compound & symmetry & case & functional & remark & lattice strain Δd/d_0 of the (110) planes [%] \\
\hline
stannite-type Cu2CdSnTe4 & - & +1.2% (110) biaxial strain & DFT-r2SCAN & - & -0.914 \\
SrCaNi8Sn4 & I422 & +2.4% biaxial strain in the (110) plane & DFT-r2SCAN & - & -3.003 \\
ordered chalcopyrite zinc tin diphosphide & - & +1% (110) biaxial strain & DFT-HSE06 & - & -0.548 \\
potassium metaniobate (KNbO3) & #99 & +1% (110) biaxial strain & DFT-HSE06 & - & -0.586 \\
Sr2Pd4As3Pb & P-4m2 & -2.25% biaxial strain in the (110) plane & DFT-r2SCAN & - & 3.049 \\
K4Cd4As2BiSb & I4mm & -3.6% biaxial strain in the (110) plane & DFT-HSE06 & - & 1.787 \\
RaCr2Bi2 & #139 & +1% (110) biaxial strain & DFT-PBEsol & - & -0.982 \\
Zn7CuO8 & #123 & +2% (110) biaxial strain & DFT-r2SCAN & - & -1.787 \\
Ti8CoPd3 & #123 & +3% (110) biaxial strain & DFT-PBEsol & - & -2.916 \\
Ru3CoAl4 & #139 & +1% (110) biaxial strain & DFT-r2SCAN & - & -0.771 \\
HfPd & P4/nmm & -3% biaxial strain in the (110) plane & DFT-r2SCAN & - & 2.254 \\
Mn7Pd9 & #139 & +1.2% (110) biaxial strain & DFT-PBEsol & not the ground state & -1.152 \\